Calculated properties

PET-OMat-S (machine-learned potential) predicts that a substitutional tin impurity at the aluminum site (Sn_Al) in AlNbO4 (Pbcn, no. 60) (1 out of 8) has a substitution energy E_sub of 4.09 eV.
DFT (r2SCAN) predicts that a substitutional silicon impurity at the gallium site (Si_Ga) (site 3 of 3) in ordered Ga1.5Al0.5O3 (Cm, no. 8) (1 out of 9) (remark: doubtful: it includes the strain energy of another functional's geometry) has a substitution energy E_sub of -0.03 eV.